Simulation summary

1. CuPd(110) in contact with Ca-terminated CaZrO₃(010): r2SCAN+rVV10 interlayer distance at the interface 2.34 Å
2. CuZn(110) in contact with La₂SiO₅(100): r2SCAN+rVV10 interlayer distance at the interface 2.49 Å
3. Ag(111) in contact with LaScO₃(010): r2SCAN+rVV10 interlayer distance at the interface 2.09 Å
4. Cu(001) in contact with Ta₂O₅(100): r2SCAN+rVV10 interlayer distance at the interface 1.92 Å
5. Nb(110) in contact with Pt₂Si(101): r2SCAN+rVV10 interlayer distance at the interface 2.16 Å
6. Pt(001) in contact with BaO-terminated BaZrO₃(001): r2SCAN+rVV10 interlayer distance at the interface 2.45 Å
7. Ir(001) in contact with corundum-type Al₂O₃(112̄0): r2SCAN+rVV10 interlayer distance at the interface 1.93 Å
8. Nb(110) in contact with TaN-terminated ε-TaN-type TaN(112̄1): r2SCAN+rVV10 interlayer distance at the interface 1.81 Å
9. Cr(110) on Ga2O3(01−12) (corundum structure): r2SCAN+rVV10 interlayer distance at the interface 1.12 Å
10. Cr(110) in contact with YTaO₄(010): r2SCAN+rVV10 interlayer distance at the interface 1.46 Å
11. Tl(0001) in contact with β-silicon nitride-type Si₃N₄(0001): r2SCAN+rVV10 interlayer distance at the interface 2.01 Å
12. Pt(111) in contact with diamond-type C(111): r2SCAN+rVV10 interlayer distance at the interface 1.98 Å
13. Rh(111) in contact with Nb-terminated NbB₂(0001): r2SCAN+rVV10 interlayer distance at the interface 2.18 Å
14. Ru(0001) on BaO-ended BaZrO3(001) (cubic perovskite structure): r2SCAN+rVV10 interlayer distance at the interface 2.66 Å
15. Cr(110) on TaN(110) (rock salt structure): r2SCAN+rVV10 interlayer distance at the interface 1.81 Å
16. La(001) in contact with GaN(112̄0): r2SCAN+rVV10 interlayer distance at the interface 2.17 Å